Simulation summary

- GeSi2 (Cm, No. 8), +2% strain along the [010] axis, no transverse cell relaxation: PET-OMAD-S (machine-learned potential) strain energy 3.796 meV/atom, applied uniaxial stress (σ > 0 for tension) 2.858 GPa
- Ge7Si5 (Cm, No. 8), under biaxial strain of -3.6% in the (001) plane: PBEsol (remark: doubtful) strain energy 30.62 meV/atom
- BaCuGaP2 (I-4m2, No. 119), uniaxial strain ∥ [100]: -1%: PBEsol volume 19.6 Å3/atom
- InAlPAs (R3m): PBE+D3 lowest q = 0 optical phonon frequency ν_opt (minus sign if imaginary) 66.07 cm^-1